When W₃MoTe₃Se₅ (space group No. 6) is calculated with MACE-MPA-0 (machine-learned potential) (remark: doubtful: it includes the strain energy of another functional's geometry), the ΔE_mix vs. Pm W₃MoTe₈ and Pm W₃MoSe₈ is 0.492 meV per atom.

We ran LDA on W₃MoTe₂Se₆ (space group No. 6) (remark: doubtful: it includes the strain energy of another functional's geometry) and found that its ΔE_mix vs. Pm W₃MoTe₈ and Pm W₃MoSe₈ is -4.810 meV per atom.

We ran PET-OMAD-S (machine-learned potential) on W₃MoTe₄Se₄ (space group No. 6) (remark: doubtful: it includes the strain energy of another functional's geometry) and found that its ΔE_mix vs. Pm W₃MoTe₈ and Pm W₃MoSe₈ is -8.769 meV per atom.